First-principles data

When a Bi2 Sb1 Te1(10-10) slab [No. 166] (6.6-Å-thick slab) is calculated with HSE06, the density of states within about 0.2 eV of the Fermi energy is 0.420 states/eV per atom.

When an O4 W1 Y1(010) slab [No. 65] (3.4-Å-thick slab) is calculated with r²SCAN, the density of states within about 0.2 eV of the Fermi energy is 0.515 states/eV per atom.